{"formula": "KBaRhH6", "sg": "F-43m", "xc": "r²SCAN", "shear modulus [GPa]": 17, "E [GPa]": 44}
{"formula": "TiGa2", "sg": "I41/amd", "xc": "LDA", "bulk modulus [GPa]": 127}
{"formula": "CdInAsTe", "sg": "R3m", "xc": "r²SCAN", "formation enthalpy [eV per atom]": -0.44}
{"formula": "beta-Hf", "xc": "r²SCAN", "ρ [g/cc]": 13.38, "ΔE vs. competing phases [meV/atom]": 208, "atomisation energy per atom [eV per atom]": 6.15, "D(E_F) [per eV per atom]": 1.79, "experiment": "density 12.61 g/cm³ (bcc, 2273 K); Hf (P63/mmc): cohesive energy 619.4 kJ/mol, or 6.42 eV per atom"}